| compound | space group | case | theory | result |
|---|---|---|---|---|
| YFe | P6$_{3}$/mmc, No. 194 | - | WC | density of states within about 0.2 eV of the Fermi energy 1.047 states/eV per atom; avg. Fermi velocity v$_{F}$ 2.892 10⁵ m/s |
| Ga$_{5}$As$_{2}$Sb$_{3}$ | R3m, No. 160 | - | DFT-PBEsol | density of states within about 0.2 eV of the Fermi energy 0.035 states/eV per atom |
| ZnO2 | Fm-3m | - | DFT-r2SCAN | density of states within about 0.2 eV of the Fermi energy 1.191 states/eV per atom; avg. Fermi velocity v$_{F}$ 2.969 10⁵ m/s; energy difference ΔE with respect to the Pa-3 phase 668.0 meV/atom |
| Nb$_{3}$TaRu$_{4}$ | P4/mmm, No. 123 | - | MS-PBEl | density of states within about 0.2 eV of the Fermi energy 0.854 states/eV per atom |
| Mo$_{8}$Cr | I4/mmm, No. 139 | biaxially strained by +2% in the (001) plane | HSE12s | density of states within about 0.2 eV of the Fermi energy 0.465 states/eV per atom |
| RhCo3Al4 | P4/mmm | +2.25% uniaxial strain along [001], other dimensions held | DFT-r2SCAN | density of states within about 0.2 eV of the Fermi energy 0.478 states/eV per atom; σ$_{uniaxial}$ (tensile > 0) 7.082 GPa |
| LuFeSi | P4/nmm, No. 129 | - | DFT-HSE06 | density of states within about 0.2 eV of the Fermi energy 0.497 states/eV per atom; G$_{Hill}$ 76.24 GPa; VRH Young's modulus 187.2 GPa; single-crystal elastic constant C11 267.6 GPa; single-crystal elastic constant C12 65.97 GPa; single-crystal elastic constant C13 62.13 GPa |
| FePt$_{2}$Ni | P4/mmm, No. 123 | - | DFT-r2SCAN | density of states within about 0.2 eV of the Fermi energy 0.577 states/eV per atom; avg. Fermi velocity v$_{F}$ 4.393 10⁵ m/s; DOS spin polarization near E$_{F}$ -53.34 %; highest spin moment of any atom 3.497 Bohr magnetons |
| AlAg$_{2}$Cu$_{5}$ | C2/m, No. 12 | in the AlNi$_{2}$Cu$_{5}$ lattice | DFT-PBEsol | density of states within about 0.2 eV of the Fermi energy 0.284 states/eV per atom |
| TiNb$_{4}$Pt$_{3}$ | Cmmm, No. 65 | - | DFT-r2SCAN | density of states within about 0.2 eV of the Fermi energy 0.846 states/eV per atom |
| Hg3Ag | Pmm2 | - | DFT-PBEsol | density of states within about 0.2 eV of the Fermi energy 0.274 states/eV per atom; avg. Fermi velocity v$_{F}$ 11.02 10⁵ m/s; G$_{Hill}$ 5.06 GPa; VRH Young's modulus 14.73 GPa; Poisson's ratio (Voigt–Reuss–Hill average) 0.455; longitudinal acoustic velocity (polycrystalline average) 2.072 km s⁻¹ |
| Mo$_{2}$Co | I4/mcm, No. 140 | - | revTPSS | density of states within about 0.2 eV of the Fermi energy 1.069 states/eV per atom |